Calculated properties

We ran r²SCAN on an In atom (bonded to 6 O; 3.84 Å from the defect) at an O vacancy holding one H (charge +1; as H on metal; the missing O was bonded to 1 In and 2 Zn; nearest metals Zn at 1.9 Å, In at 1.9 Å, Zn at 1.9 Å, Ga at 3.5 Å and Ga at 3.7 Å) in amorphous In-Ga-Zn oxide (In:Ga:Zn = 1:2:1) (remark: not checked against measurements; a learned potential made the glass; includes a lasting rearrangement of the glass; without the cell's charged background, about 0.2 eV higher per unit of positive charge; with the core hole its sign may differ) and found that its initial-state In 1s binding-energy shift (relative to its element's mean in the defect-free film) is -0.09 eV and its initial-state In 1s binding-energy shift (relative to the same atom without the defect) is 0.34 eV.